Simulation summary

Crystal	Space group	System	Functional	Result
Heusler Pd₂ZrAl	Fm-3m	-	r²SCAN	D_calc 8.30 g/cm3; decomposition energy ΔEd (compound minus competing phases) 27 meV/atom; cohesive energy Ec 5.20 eV atom⁻¹; electronic density of states at the Fermi level N(EF) 0.64 per eV per atom
AgCuBeGeTe₄	I-4	-	HSE	theoretical band gap 1.19 eV
CaB₂C₂	P4/mbm	-	GGA-PBEsol	D_calc 2.73 g/cm3; decomposition energy ΔEd (compound minus competing phases) 21 meV/atom; electronic density of states at the Fermi level N(EF) 0.11 per eV per atom
HfV₂C₂	R-3m	Va(C)×	r²SCAN	net moment change per monovacancy (ΔM_vac) 0.00 μB
Ni₄SiO₆	Pmma	-	r²SCAN+U	net magnetization 0.00 μB/atom
MoSeS	P6₃mc	-	HSE06+D3	formation enthalpy -0.86 eV atom⁻¹
CaInN	P63mc	-	r²SCAN	net magnetization 0.00 μB/atom
Tl₃AsSe₃	R3m	-	r²SCAN+rVV10	formation enthalpy -0.37 eV atom⁻¹